First-principles data

crystal & space group & case & method & remark & nearest-neighbour Be–O distance, charge state +3 [Å] & Be displacement from the ideal lattice site, charge state +3 [Å] & nearest-neighbour Be–O distance, charge state +2 [Å] & Be displacement from the ideal lattice site, charge state +2 [Å] & nearest-neighbour Be–O distance, charge state +1 [Å] & Be displacement from the ideal lattice site, charge state +1 [Å] \\
\hline
ferroelectric LiTaO3 & R3c & Be on Ta's site & r²SCAN & this charge state isn't settled & 1.53 & 1.34 & 1.54 & 1.25 & 1.60 & 0.89 \\